Simulation summary

| crystal | symmetry | system | theory | remark | binding energy (positive if they attract) [eV] |
|---|---|---|---|---|---|
| cubic iridium (Ir) | Fm-3m, no. 225 | Mn–Mn solute pair (both atoms on Ir lattice sites), supercell of 108 sites, pair 3.82 Å apart on sites 3.85 Å apart with 4 host neighbours in common, moments aligned parallel | RPBE on rescaled r2SCAN geometries | the same calculation in r2SCAN missed its lab check on indium's pairs in Cu and Ag | -0.031 |